Calculated properties

monoclinic Fe₂NiO₈P₂ (No. 14) was studied in r2SCAN+U, where its square root of the a-axis mean-square displacement of Ni at 298 K equals 0.082 angstrom, its b-axis RMS displacement of Ni at 298 K equals 0.067 angstrom, its root-mean-square displacement of nickel along the c axis at 298 K equals 0.076 angstrom, its square root of the a-axis mean-square displacement of Fe at 298 K equals 0.074 angstrom, its b-axis RMS displacement of Fe at 298 K equals 0.081 angstrom and its root-mean-square displacement of iron along the c axis at 298 K equals 0.078 angstrom.
Within HSE06 with spin–orbit coupling, n-type conduction in rhombohedral B₆CaO₁₈Sr₆Zr (No. 148) (remark: The electrons are so heavy that they may hop rather than move in bands, which the calculation assumes) is found to have a (PF/τ)_max (300 K) of 3.5 ×10¹⁰ W/(m K² s), a (PF/τ)_max (600 K) of 2.8 ×10¹⁰ W/(m K² s) and a (PF/τ)_max (900 K) of 2.1 ×10¹⁰ W/(m K² s).
Within r²SCAN, rhombohedral Cu₃Mg₂O₆Sb (No. 167) (at 600 kelvin) is found to have a phonon thermal conductivity in the a direction inside one 100 nm grain of 4.0 W/(m·K), a grain-interior phonon thermal conductivity parallel to b at 100 nm grain size of 4.0 W/(m·K) and a lattice thermal conductivity κL of an individual 100 nm crystallite along the c axis of 5.8 W/(m·K).
Within r2SCAN and HSE06, triclinic GdO₄Ru (No. 2) is found to have a high-frequency dielectric constant ε∞ of 7.26, an ε_ion of 26.0, a RI of 2.69, an optical anisotropy Δn of 0.290, a below-gap reflectance of 0.210 and an αel of 11.9 Å³ per formula unit.